r²SCAN predicts that Rh5PtGa4 (space group #123) has an elastic stiffness constant C11 of 305 GPa, an elastic stiffness constant C12 of 157 GPa, an elastic stiffness constant C13 of 182 GPa, an elastic stiffness constant C33 of 302 GPa, an elastic stiffness constant C44 of 97.2 GPa and an elastic stiffness constant C66 of 92.4 GPa.
r²SCAN+U predicts that Ca2CoRuO6 (space group P-1) has an elastic stiffness constant C45 of 5.1 GPa, an elastic stiffness constant C46 of 6.9 GPa and an elastic stiffness constant C56 of -6.7 GPa.
r²SCAN predicts that Sr2AgZn3Sn4 (space group #115) has an elastic stiffness constant C44 of 14.4 GPa.
r²SCAN+rVV10 gives La6PtP2Se3 (space group #12) an elastic stiffness constant C15 of 10.6 GPa, an elastic stiffness constant C25 of -6.6 GPa and an elastic stiffness constant C35 of -3.9 GPa.